Simulation summary

DFT-r2SCAN gives the S_Ge–S_Ge center in α-Ge (at the measured lattice, charge +2, atom: Ge with 1 S at 2.39 Å and 3 Ge at 2.43 to 2.47 Å, 2.4 Å from the defect) a Bader charge of Ge (ground state) of 0.27 e and a change in the Bader charge of Ge (from the perfect crystal) of 0.27 e.